WRuCu2Al6 in C2, Ni substituting for Cu (14-fold site), 1 in 6
functional: SevenNet-0 (machine-learned potential)
substitution energy: -0.47 eV

HgGa2Po4 (1 0 1) surface in I-42m, 11.0 Å film
functional: r2SCAN+SOC
remark: doubtful: it includes the strain energy of another functional's geometry
surface energy: 0.30 J/m2

Mg2Pt9Ni in P4/mmm, neutral Pt-on-Mg antisite, 48-atom cell
functional: DFT-r2SCAN
remark: doubtful
net spin moment of the cell: 4.688 μB

CsRbAg2HfSe4 in P2, neutral Hf vacancy, 36-atom cell
functional: DFT-PBEsol
remark: doubtful: the moment doesn't fit the electron count, so bands are partly filled on this k-mesh
net spin moment of the cell: 1.421 μB
largest spin moment on one atom: 0.216 μB

YNbAsO (1 0 0) surface in P4/nmm, 9.8 Å film
functional: DFT (LDA)
work function: 3.95 eV

ScGaAl, (001)-oriented film, about 8 Å thick (on the ordered crystal's own axes)
functional: DFT-r2SCAN
work function: 3.29 eV

K2AuCoO4 (0 1 0) surface in Amm2, 11.1 Å film
functional: DFT-r2SCAN
ionization energy: 3.39 eV

Mg8YZn4 in I4/mmm, Cd-for-Mg substitution (Cd_Mg) (14-fold site), 1 in 32
functional: DFT-r2SCAN
density of states within about 0.4 eV of the Fermi level: 0.320 states/eV per atom